DFT results

crystal & case & theory & remark & log10 of the forward rate constant from the adsorbed state (s⁻¹) at 250 °C \\
\hline
methylated amorphous SiO2 (a model of SiOCH), with 2.8 Si-CH3 and 1.4 OH per nm² & reaction O-H* + Ru(EtCp)(dmpd) → O-Ru(EtCp)* + Hdmpd (Ru(EtCp)(dmpd) = (2,4-dimethylpentadienyl)(ethylcyclopentadienyl)ruthenium) at a full inhibitor layer of butylphosphonic acid (bound by BuPO3H2 + OH* → PC4H10O3* + H2O; 0.7 per nm²), 1.45 nm² cell, gas at 10 Pa & transition-state theory on ωB97M-V//r2SCAN+rVV10 & not checked against measurements; from a constrained structure, not a true saddle; one patch of a glass that a learned potential made; the slab may have a lower form; the top may be a constrained point on the way into the layer; with estimated vibrations & -7.6 \\
amorphous HfO2 surface with an OH density of 6.7 nm⁻² & reaction Hf(NMe2)4 → HfC8H24N4(H)* (in which the surface's O-H bond parts, with what it took from the surface in brackets; Hf(NMe2)4 = tetrakis(dimethylamido)hafnium) at a full inhibitor layer of butylphosphonic acid (bound by BuPO3H2 + OH* → PC4H10O3* + H2O; 3.3 per nm²), less one molecule per cell,, 1.19 nm² supercell, gas pressure 10 Pa & transition-state theory on ωB97M-V//r2SCAN+rVV10 & not checked against measurements; from a constrained structure, not a true saddle; one patch of a glass that a learned potential made; with estimated vibrations & 9.6 \\
amorphous Al2O3 surface with an OH density of 7.2 nm⁻² & reaction EtSH → SEt* + H* (by S-H scission; EtSH = ethanethiol), 1.11 nm² supercell, gas pressure 10 Pa & transition-state theory on rev-vdW-DF2//r2SCAN+rVV10 & this method missed its lab check on sticking probabilities; one patch of a glass that a learned potential made; the slab has a lower form; with estimated vibrations & 6.7 \\
bare W(110) surface & reaction Mo(NtBu)2(NMe2)2 → Mo(NtBu)(NMe2)2* + NtBu* (Mo(NtBu)2(NMe2)2 = bis(tert-butylimido)bis(dimethylamido)molybdenum) at a full inhibitor layer of butanethiol (bound by BuSH → C4H9* + S* + ½ H2; 2.7 per nm²), 1.48 nm² supercell, gas pressure 10 Pa & transition-state theory on optB88-vdW//r2SCAN+rVV10 & not checked against measurements; from a constrained structure, not a true saddle; the inhibitors move aside, over an unknown barrier; with estimated vibrations & -10.7 \\